Computed values

| compound | space group | functional | calculated optimally tuned hybrid-functional separation between the lowest direct gap and the fundamental gap [eV] |
|---|---|---|---|
| tetragonal MgHgSe$_2$ (magnesium mercury selenide) | #122 | an optimally tuned hybrid (PBE-based, with a spin-orbit correction) | 0.00 |
| tetragonal CuCd$_2$InS$_4$ (copper cadmium indium sulfide) | #82 | an optimally tuned hybrid (PBE-based, with a spin-orbit correction) | 0.00 |